Computed values

| crystal | space group | system | method | remark | top zone-centre optical mode [1/cm] |
|---|---|---|---|---|---|
| Hf₃Sn₃N₈ | R3 | - | PET-OMat-S (machine-learned potential) | without LO-TO splitting | 765 |
| CdCl2-type NiCl₂ | R3̄m | -1% biaxial strain in the (0001) plane | LDA | without LO-TO splitting | 282 |
| W₃Mo₄ | R3m | - | PET-OMAD-S (machine-learned potential) | without LO-TO splitting | 226 |
| InGaN₂ | P3m1 | - | GFN1-xTB (tight binding) | without LO-TO splitting | 466 |